Calculated properties

- LuMn4Al8 (space group I4/mmm), +1.2% shear strain between [110] and [001]: DFT-PBEsol mean distance to the nearest neighbour 2.543 Å, shortest distance from Lu to its first shell of neighbours 2.949 Å, longest distance from Lu to its first shell of neighbours 3.313 Å
- TiMoSi2 (space group Pmc21), +1.5% biaxial strain in the (100) plane: DFT-PBE lattice constant a 3.831 Å, lattice constant b 4.952 Å, lattice constant c 6.197 Å, density 5.650 g/cm³, mean distance to the nearest neighbour 2.504 Å, shortest distance from Ti to its first shell of neighbours 2.560 Å
- VNb3N4 (space group R-3m), at 10 GPa: DFT-PBEsol lattice constant a 3.019 Å, lattice constant c 29.55 Å, density 8.236 g/cm³, mean distance to the nearest neighbour 2.122 Å, shortest distance from Nb to its first shell of neighbours 2.157 Å, longest distance from Nb to its first shell of neighbours 2.164 Å
- InScN2 (space group P3m1), +2% uniaxial strain along [1-100]: DFT-PBEsol (remark: without LO-TO splitting) highest zone-center phonon 553 cm⁻¹